Computed values

In the lab, Se (P3121) shows a highest zone-centre phonon of 237 cm⁻¹ (trigonal selenium, single crystal, A1, Raman).
Q: What does LDA give for Se (space group P3121) (remark: without LO-TO splitting)?
A: The ω_max(Γ) is 199 1/cm.

Q: What does TPSS give for monoclinic Ag3 Ta5 (space group C2/m) (ε_biax = +1.6% in the (010) plane, all other strains zero)?
A: The density of electronic states g(E) within roughly 0.2 eV on either side of the Fermi level is 0.877 states/eV per atom.

Task: estimate the OFR2 result for rhombohedral C1 Li1 N1 O1 (space group R3m).
Answer: mean atomic volume 11 Å³ per atom

Q: What does rVV10 give for triclinic C14H8Fe2N6O4S4 (space group P-1) (at 4 GPa)?
A: The electron effective mass is 5.15 m_e.

Task: estimate the r2SCAN+rVV10 result for TaNbCo4 (space group P-3m1) (remark: doubtful: it includes the strain energy of another functional's geometry).
Answer: formation energy per atom -0.1 eV per atom

Q: What does PBEsol give for monoclinic Cd1 Cs4 Ge2 Mg1 (space group C2/m)?
A: The bulk elastic modulus is 13 GPa.

Task: estimate the r²SCAN result for hexagonal Fe3 Si1 W2 (space group P6_3/mmc) (parallel spin configuration).
Answer: net magnetization 1.2 μB per atom

Q: What does HSE06 give for Co2NiCu2Al5 (space group Cm)?
A: The formation energy per atom is -0.3 eV per atom.

Task: estimate the r²SCAN result for Cu2Al2SeTe3 (space group C2).
Answer: electron effective mass 0.17 m_e

Q: What does r²SCAN give for PX-phase PTO (uniaxially strained by -3.6% along [001])?
A: The calculated E_g (direct) is 2.841 eV.

Q: What does rVV10 give for tetragonal Co4 Fe1 Mn3 (space group P4/mmm) (remark: without LO-TO splitting)?
A: The ω_max(Γ) is 300 1/cm.

Task: estimate the r2SCAN+D3(BJ) result for trigonal Al2 Cd1 O6 Sn1 (space group P-3m1) ((0001) in-plane biaxial strain of +1%).
Answer: mean atomic volume 11 Å³ per atom

Q: What does r2SCAN+D3(BJ) give for C2H4Bi4 (space group Cc)?
A: The directional harmonic mean hole mass ⟨1/m_h*⟩⁻¹ is 1.028 m_e.

Q: What does r²SCAN give for SrPtCuGa2 (space group P4/nmm) (+1% biaxial strain in the (001) plane)?
A: The lattice strain Δd/d_0 of the (001) planes is -1.513 %.

Task: estimate the MACE-MPA-0 (machine-learned potential) result for orthorhombic Cd4 S1 Se3 (space group Pmm2).
Answer: mean atomic volume 29 Å³ per atom

Task: estimate the rVV10 result for tetragonal As1 Fe1 Pd1 (space group P4/nmm).
Answer: C13 126.5 GPa, C33 223.5 GPa, C44 17.73 GPa, highest spin moment of any atom 1.205 μB, Poisson's ratio (Voigt–Reuss–Hill average) 0.408 and longitudinal wave velocity of the polycrystalline aggregate 4.558 km/s